Computed values

formula & space group & case & method & remark & surface energy per unit area [J/m²] \\
\hline
TaPt2 & I4/mmm & (110) surface, 11.9 Å film & r2SCAN+SOC & doubtful: it includes the strain energy of another functional's geometry & 1.9 \\